r2SCAN+rVV10 shifted to the HSE06 gap gives C6H15AgF6N3P in P-1, triclinic a refractive index at 589 nm (at 23° from b) of 1.57, a refractive index at 589 nm (at 46° from c) of 1.58 and a refractive index at 589 nm (at 11° from a) of 1.60.
r2SCAN+rVV10 shifted to the HSE06 gap gives K4Re2OCl10 in I4/mmm, tetragonal a refractive index at 589 nm (across c) of 1.88 and a refractive index at 589 nm (along c) of 2.27.
r2SCAN+rVV10 shifted to the HSE06 gap gives RbAg2Cl3 in Immm, orthorhombic a refractive index at 589 nm (along a) of 1.81, a refractive index at 589 nm (along b) of 1.90 and a refractive index at 589 nm (along c) of 1.91.
r2SCAN shifted to the HSE06 gap gives Fr2NpF6 in P-3m1, trigonal a refractive index at 589 nm (across c) of 1.56 and a refractive index at 589 nm (along c) of 1.54.
r2SCAN+rVV10 shifted to the HSE06 gap predicts that C13H13Cl2CuN3OS in P-1, triclinic has a refractive index at 589 nm (at 41° from b) of 1.66, a refractive index at 589 nm (perpendicular to the bc plane) of 1.97 and a refractive index at 589 nm (at 39° from c) of 2.08.
r2SCAN+U shifted to the HSE06 gap predicts that Ba4YU3O12 in C2/m, monoclinic has a refractive index at 589 nm (at 5° from a) of 2.14, a refractive index at 589 nm (nearly perpendicular to the ab plane) of 2.33 and a refractive index at 589 nm (along b) of 2.54.
r2SCAN shifted to the HSE06 gap + spin-orbit coupling predicts that RbAgTeCl6 in P312, trigonal has a refractive index at 589 nm (across c) of 2.03 and a refractive index at 589 nm (along c) of 1.96.
r2SCAN+rVV10 shifted to the HSE06 gap gives RbTlMnSe2 in C2/m a refractive index at 589 nm (perpendicular to the bc plane) of 2.43, a refractive index at 589 nm (along b) of 2.52 and a refractive index at 589 nm (along c) of 2.63.
r2SCAN shifted to the HSE06 gap + spin-orbit coupling gives Rb2PbBr3Cl in Immm, orthorhombic a refractive index at 589 nm (along a) of 2.09, a refractive index at 589 nm (along b) of 2.42 and a refractive index at 589 nm (along c) of 1.95.
r2SCAN shifted to the HSE06 gap predicts that Rb4BiPu3O12 in I4/mmm, tetragonal has a refractive index at 589 nm (across c) of 2.88 and a refractive index at 589 nm (along c) of 2.83.
r2SCAN shifted to the HSE06 gap + spin-orbit coupling gives Tl3Bi2ScS6 in C2/m, monoclinic a refractive index at 589 nm (along c) of 4.44, a refractive index at 589 nm (perpendicular to the bc plane) of 4.54 and a refractive index at 589 nm (along b) of 4.57.
r2SCAN shifted to the HSE06 gap gives CsGa(SeO3)2 in C2/m, monoclinic a refractive index at 589 nm (at 5° from a) of 1.73, a refractive index at 589 nm (nearly perpendicular to the ab plane) of 1.83 and a refractive index at 589 nm (along b) of 1.84.
r2SCAN shifted to the HSE06 gap predicts that Fr3Ca2H7 in I4/mmm has a refractive index at 589 nm (across c) of 1.86 and a refractive index at 589 nm (along c) of 1.85.
r2SCAN+rVV10 shifted to the HSE06 gap predicts that Hg3PuTe2F6 in C2/m, monoclinic has a refractive index at 589 nm (at 14° from c) of 2.49, a refractive index at 589 nm (at 15° from a) of 2.54 and a refractive index at 589 nm (along b) of 2.65.
r2SCAN+rVV10 shifted to the HSE06 gap predicts that germanium dichloride in C2/c, monoclinic has a refractive index at 589 nm (along b) of 2.08, a refractive index at 589 nm (nearly perpendicular to the bc plane) of 2.19 and a refractive index at 589 nm (at 6° from c) of 2.29.
r2SCAN+rVV10 shifted to the HSE06 gap predicts that C8H4FNO2 in P2_1/c, monoclinic has a refractive index at 589 nm (at 31° from a) of 1.62, a refractive index at 589 nm (along b) of 1.93 and a refractive index at 589 nm (at 30° from c) of 2.31.
r2SCAN shifted to the HSE06 gap predicts that Rb3TaF7 in Cm, monoclinic has a refractive index at 589 nm (along b) of 1.46, a refractive index at 589 nm (at 8° from a) of 1.47 and a refractive index at 589 nm (nearly perpendicular to the ab plane) of 1.52.
r2SCAN shifted to the HSE06 gap gives cobalt phosphoselenide in Pca2_1, orthorhombic a refractive index at 589 nm (along a) of 5.09, a refractive index at 589 nm (along b) of 5.26 and a refractive index at 589 nm (along c) of 4.99.
r2SCAN+rVV10 shifted to the HSE06 gap gives RbTl2TmCl6 in R-3, rhombohedral a refractive index at 589 nm (across c) of 1.83 and a refractive index at 589 nm (along c) of 1.82.
r2SCAN shifted to the HSE06 gap gives KTl2In3F12 in R-3m, rhombohedral a refractive index at 589 nm (across c) of 1.58 and a refractive index at 589 nm (along c) of 1.62.
r2SCAN+U shifted to the HSE06 gap predicts that cesium hexachlorouranate(IV) in P-3m1, trigonal has a refractive index at 589 nm (across c) of 1.74 and a refractive index at 589 nm (along c) of 1.72.
r2SCAN+rVV10 shifted to the HSE06 gap gives BaCuAs in I41md a refractive index at 589 nm (across c) of 4.07 and a refractive index at 589 nm (along c) of 4.60.
r2SCAN+rVV10 shifted to the HSE06 gap predicts that C10H18O4Sn2 in P-1, triclinic has a refractive index at 589 nm (at 46° from a) of 1.63, a refractive index at 589 nm (at 41° from c) of 1.79 and a refractive index at 589 nm (at 34° from b) of 1.81.
r2SCAN+U shifted to the HSE06 gap predicts that Pb2VO(SeO3)3 in P2_1/c, monoclinic has a refractive index at 589 nm (at 10° from c) of 2.03, a refractive index at 589 nm (along b) of 2.07 and a refractive index at 589 nm (nearly perpendicular to the bc plane) of 2.11.